First-principles data

compound; symmetry; case; theory; remark; substitution energy E_sub [eV]
Mo3VS4Te4; Pm; Cl substituting for Te (site 3 of 4), 1 in 8; rVV10; -; -0.55
LaGa6; P4/nbm; Ge substituting for Ga (5-fold site), 1 in 24; PET-MAD-S 1.6 (machine-learned potential); doubtful; 0.39
tetragonal AlSc2Y; P4mm; In(Al) center, substitution level 1/8; DFT-PBEsol; -; -0.13
monoclinic Mo4S2Se5Te; Pm; Nb(Mo) center (next to 2 S, 3 Se and 1 Te), substitution level 1/16; HSE06+D3(BJ); doubtful: it includes the strain energy of another functional's geometry; -0.64
Mg5Ag4Cu; P4/mmm; In substituting for Ag (8-fold site), 1 in 16; BEEF-vdW; doubtful: it includes the strain energy of another functional's geometry; 0.51
tetragonal GeYZr; I4/mmm; As(Ge) center, substitution level 1/10; hybrid DFT (HSE06); -; -1.07
CuAlSSe; Cc; As substituting for S, 1 in 10; optB86b-vdW; doubtful: it includes the strain energy of another functional's geometry; 2.24
pyrite-type GeN2; -; As(N) center, substitution level 1/16; mBEEF; doubtful: it includes the strain energy of another functional's geometry; 3.93